Simulation summary

CCSD(T)//ωB97X-D3(BJ) run on gas-phase dissociative ionization e⁻ + BH2(iPr) → BH2⁺ + iPr + 2 e⁻ (remark: not checked against measurements) finished: thermochemical threshold E_th(0 K) = 12.39 eV
ωB97M-V//ωB97X-D3(BJ) run on the gas-phase ion-pair formation e⁻ + Ta(NEtMe) → Ta⁻ + NEtMe⁺ (rearranged) + e⁻ (remark: not checked against measurements; an atom's spin-orbit lowering may be too small) finished: thermochemical threshold E_th(0 K) = 8.78 eV
B2GP-PLYP-D3(BJ)//ωB97X-D3(BJ) run on gas-phase ion-pair formation e⁻ + MoOCl(NEt2) → MoCl(NEt2)⁺ (rearranged) + O⁻ + e⁻ (remark: not checked against measurements; a ground state's spin is unsure) finished: thermochemical threshold E_th(0 K) = 12.00 eV
PBE0-D3(BJ)//ωB97X-D3(BJ) run on the gas-phase ion-pair formation e⁻ + Nb(NtBu)Cl3 → NbCl3⁻ + NtBu⁺ (rearranged) + e⁻ (remark: not checked against measurements; the double hybrid and the other functionals disagree) finished: thermochemical threshold E_th(0 K) = 9.30 eV
PBE0-D3(BJ)//ωB97X-D3(BJ) run on the gas-phase dissociative ionization e⁻ + HC3N → C2H + CN⁺ + 2 e⁻, parent molecule: cyanoacetylene finished: thermochemical threshold E_th(0 K) = 20.73 eV
PBE0-D3(BJ)//ωB97X-D3(BJ) run on gas-phase ion-pair formation e⁻ + AlMe2(OtBu) → AlMe2⁺ + OtBu⁻ + e⁻ (remark: not checked against measurements) finished: thermochemical threshold E_th(0 K) = 9.35 eV
CCSD(T)//ωB97X-D3(BJ) run on OsCl3⁻ + O dissociation channel of electron attachment to an isolated OsOCl3 molecule (remark: not checked against measurements; a large triples correction) finished: thermochemical threshold E_th(0 K) = 2.10 eV
r2SCAN-D4//ωB97X-D3(BJ) run on the gas-phase ion-pair formation e⁻ + W(iPr)F5 → WF5⁻ + iPr⁺ + e⁻ (remark: not checked against measurements) finished: thermochemical threshold E_th(0 K) = 7.27 eV
PBE0-D3(BJ)//ωB97X-D3(BJ) run on the gas-phase dissociative electron attachment e⁻ + GeH2Et2 → GeHEt2 + H⁻ (remark: not checked against measurements) finished: thermochemical threshold E_th(0 K) = 2.88 eV
r2SCAN-D4//ωB97X-D3(BJ) run on gas-phase ion-pair formation e⁻ + InMe2(tBu) → InMe2⁻ + tBu⁺ + e⁻ (remark: not checked against measurements) finished: thermochemical threshold E_th(0 K) = 7.46 eV
CCSD(T)//ωB97X-D3(BJ) run on the gas-phase dissociative electron attachment e⁻ + HfFCl2 → HfFCl⁻ + Cl (remark: not checked against measurements) finished: thermochemical threshold E_th(0 K) = 3.93 eV
ωB97M-V//ωB97X-D3(BJ) run on dissociative (e,2e) reaction of gas-phase ZrHCl3 leading to neutral ZrHCl2 and the Cl⁺ ion (remark: not checked against measurements) finished: thermochemical threshold E_th(0 K) = 18.05 eV
ωB97M-V//ωB97X-D3(BJ) run on gas-phase dissociative electron attachment e⁻ + SiHEt3 → SiEt3 + H⁻ (remark: not checked against measurements) finished: thermochemical threshold E_th(0 K) = 3.29 eV
B2GP-PLYP-D3(BJ)//ωB97X-D3(BJ) run on the gas-phase dissociative electron attachment e⁻ + SnBrI2 → SnI2 + Br⁻ (remark: not checked against measurements) finished: thermochemical threshold E_th(0 K) = -1.68 eV
PBE0-D3(BJ)//ωB97X-D3(BJ) run on reaction SiCl2(NCO)(g) + e⁻ → SiCl(NCO)⁺(g) + Cl⁻(g) + e⁻ (remark: not checked against measurements) finished: thermochemical threshold E_th(0 K) = 8.72 eV
ωB97M-V//ωB97X-D3(BJ) run on the gas-phase dissociative ionization e⁻ + ZrCl2(OEt) → ZrCl2 + OEt⁺ (rearranged) + 2 e⁻ (remark: not checked against measurements) finished: thermochemical threshold E_th(0 K) = 11.51 eV
ωB97M-V//ωB97X-D3(BJ) run on the gas-phase ion-pair formation e⁻ + SnF2Br2 → SnFBr2⁺ + F⁻ + e⁻ (remark: not checked against measurements) finished: thermochemical threshold E_th(0 K) = 9.91 eV
r2SCAN-D4//ωB97X-D3(BJ) run on gas-phase dissociative ionization e⁻ + AuMe(CNMe) → Au(CNMe)⁺ + CH3 + 2 e⁻, CNMe: methyl isocyanide (remark: not checked against measurements) finished: thermochemical threshold E_th(0 K) = 9.90 eV
CCSD(T)//ωB97X-D3(BJ) run on gas-phase EI fragmentation GeF2Cl2 + e⁻ → [GeF2Cl]⁺ + Cl + 2e⁻ (remark: not checked against measurements) finished: thermochemical threshold E_th(0 K) = 13.34 eV
ωB97M-V//ωB97X-D3(BJ) run on gas-phase dissociative electron attachment e⁻ + InMe2(NiPr2) → InMe(NiPr2)⁻ + CH3 (remark: not checked against measurements) finished: thermochemical threshold E_th(0 K) = 1.18 eV
B2GP-PLYP-D3(BJ)//ωB97X-D3(BJ) run on the gas-phase dissociative electron attachment e⁻ + SiF(NCO) → Si(NCO)⁻ + F (remark: not checked against measurements) finished: thermochemical threshold E_th(0 K) = 5.06 eV
PBE0-D3(BJ)//ωB97X-D3(BJ) run on electron-impact ion-pair formation from gas-phase Mo(N2) giving N2⁺ + Mo⁻ (remark: not checked against measurements) finished: thermochemical threshold E_th(0 K) = 15.40 eV
B2GP-PLYP-D3(BJ)//ωB97X-D3(BJ) run on gas-phase EI fragmentation SeI2 + e⁻ → [SeI]⁺ + I + 2e⁻ (remark: not checked against measurements) finished: thermochemical threshold E_th(0 K) = 10.21 eV
ωB97M-V//ωB97X-D3(BJ) run on gas-phase dissociative ionization e⁻ + ZnCl2(NCMe) → ZnCl(NCMe)⁺ + Cl + 2 e⁻, NCMe: acetonitrile (remark: not checked against measurements) finished: thermochemical threshold E_th(0 K) = 10.38 eV
r2SCAN-D4//ωB97X-D3(BJ) run on gas-phase dissociative electron attachment e⁻ + dmap → CH2NMe2⁻ + MeCHO, parent molecule: 1-dimethylamino-2-propoxyl radical (remark: not checked against measurements) finished: thermochemical threshold E_th(0 K) = 0.59 eV
B2GP-PLYP-D3(BJ)//ωB97X-D3(BJ) run on the gas-phase dissociative electron attachment e⁻ + ScCl3(OH2) → ScCl2(OH2) + Cl⁻ (remark: not checked against measurements) finished: thermochemical threshold E_th(0 K) = 1.77 eV
B2GP-PLYP-D3(BJ)//ωB97X-D3(BJ) run on gas-phase EI fragmentation NbF5(OH2) + e⁻ → [NbF4(OH2)]⁺ + F + 2e⁻ (remark: not checked against measurements) finished: thermochemical threshold E_th(0 K) = 12.66 eV
ωB97M-V//ωB97X-D3(BJ) run on dissociative (e,2e) reaction of gas-phase MoCl2Br leading to neutral MoCl2 and the Br⁺ ion (remark: not checked against measurements) finished: thermochemical threshold E_th(0 K) = 14.94 eV
ωB97M-V//ωB97X-D3(BJ) run on gas-phase ion-pair formation e⁻ + Hf(OEt) → Hf⁺ + OEt⁻ + e⁻ (remark: not checked against measurements; spin-contaminated; an atom's spin-orbit lowering may be too small) finished: thermochemical threshold E_th(0 K) = 10.04 eV
CCSD(T)//ωB97X-D3(BJ) run on gas-phase dissociative ionization e⁻ + B(vinyl)3 → B(vinyl)2 + C2H3⁺ + 2 e⁻ (remark: not checked against measurements) finished: thermochemical threshold E_th(0 K) = 13.33 eV
PBE0-D3(BJ)//ωB97X-D3(BJ) run on the gas-phase dissociative ionization e⁻ + MoCp2F2 → MoCp2F⁺ + F + 2 e⁻ (remark: not checked against measurements) finished: thermochemical threshold E_th(0 K) = 9.93 eV
CCSD(T)//ωB97X-D3(BJ) run on gas-phase dissociative ionization e⁻ + MoCl2(OEt) → MoCl2 + OEt⁺ (rearranged) + 2 e⁻ (remark: not checked against measurements) finished: thermochemical threshold E_th(0 K) = 10.29 eV